Simulation summary

Hf2TiCN2 (P3m1, no. 156), Se_{C}, 1 out of 4 by r2SCAN → a-axis lattice constant 3.232 Å, c 7.801 Å, doped-site bond distance d_avg, averaged over the 6 nearest neighbours 2.471 Å, relative variation of the volume per atom 5.059 %